WRu₃In₂ in Cmmm; r2SCAN; volume 15.9 Å³ per atom
Ge₇WF₃₂ in R3m; optB86b-vdW; volume 15.9 Å³ per atom